{"formula": "GaP", "sg": "P6_3/mmc", "xc": "r2SCAN", "net magnetic moment [μB per atom]": 0.0}
{"formula": "BeZnSnGeAs4", "sg": "I-4", "xc": "HSE06", "theoretical least direct gap [eV]": 1.46}
{"formula": "MgSnVO3F3", "sg": "P2_1/c", "xc": "r2SCAN", "volume [Å³ per atom]": 11}
{"formula": "ZnAl2Te4", "sg": "I-42m", "case": "(001) surface", "xc": "r2SCAN", "surface energy [J/m²]": 0.4}
{"formula": "Zn3As2", "sg": "Ia-3", "case": "temperature: 300", "xc": "Boltzmann equation in PET-MAD, on a structure that the potential relaxed and DFT didn't", "mean width of the phonons, as a share of their frequency, at 300 K by the Boltzmann equation in a learned potential [%]": 30.33}
{"formula": "Ba8Al16O31", "sg": "P1", "xc": "r2SCAN", "density [g/cm³]": 4.07, "energy above competing phases [meV/atom]": 14, "cohesive energy [eV/atom]": 6.21}
{"formula": "Zr2NiAs2", "sg": "P6_3/mmc", "xc": "phonons alone in r2SCAN, at 300 K", "mean free path of electrons at 300 K in r2SCAN [nm]": 11.8}
{"formula": "BaNd2CuO5", "sg": "Pnma", "xc": "r2SCAN+U", "remark": "4f moments left out", "largest atomic moment [μB]": 0.65, "magnetisation [T]": 0.00, "lead of parallel spins over the best other order [meV per magnetic atom]": -7}
{"formula": "Y2Sc4SiS5", "sg": "Cmmm", "xc": "r2SCAN", "shear modulus [GPa]": 61, "Young's modulus [GPa]": 151}
{"formula": "WMoSe2S2", "sg": "P-6m2", "xc": "HSE06+D3", "formation energy [eV per atom]": -0.8}
{"formula": "HfTe", "sg": "P-3m1", "xc": "r2SCAN, intrinsic part, bands filled at 300 K", "spin Hall conductivity in r2SCAN [ħ/e S/cm]": -183, "spin Hall conductivity in r2SCAN with the spin along its own flow [ħ/e S/cm]": 164}
{"formula": "SrTm5MgS8", "sg": "Immm", "xc": "r2SCAN, from the optical spectrum", "plasma energy of the free electrons [eV]": 4.05}
{"formula": "Tl2RuO4", "sg": "Pnma", "xc": "r2SCAN+U", "density [g/cm³]": 7.10, "energy above competing phases [meV/atom]": 139}
{"formula": "Ba2PbSbO6", "sg": "C2/m", "case": "(101) surface", "xc": "r2SCAN", "work function [eV]": 3.6}
{"formula": "GeSi2N4", "sg": "Cc", "xc": "r2SCAN", "energy above competing phases [meV/atom]": 11}
{"formula": "Ag2ZnSiSe4", "sg": "I-4", "xc": "r2SCAN", "formation energy [eV per atom]": -0.5}